Calculated properties

When a neutral Ag-on-Cu antisite in Ag5Cu2 (C2/m) (35-atom cell) is calculated with r2SCAN, the mean outward shift of the defect site's first shell of neighbours is 0.066 Å and the largest shift of a host atom is 0.125 Å. When a neutral Va_{Au} center (site 1 of 2) in triclinic Au4In10Bi (P-1, no. 2) (supercell of 30 atoms) is calculated with r2SCAN, the mean outward shift of the defect site's first shell of neighbours is -0.135 Å and the largest shift of a host atom is 0.369 Å. When a neutral Va_{Si} center (site 2 of 3) in tetragonal Sc2IrPd3Si4 (P-4m2, no. 115) (supercell of 40 atoms) is calculated with r2SCAN, the mean outward shift of the defect site's first shell of neighbours is -0.050 Å and the largest shift of a host atom is 0.122 Å. We ran r2SCAN on a neutral Va_{S} center (site 2 of 3) in monoclinic Ca6S5 (C2/m, no. 12) (supercell of 33 atoms) and found that its mean outward shift of the defect site's first shell of neighbours is -0.013 Å and its largest shift of a host atom is 0.020 Å.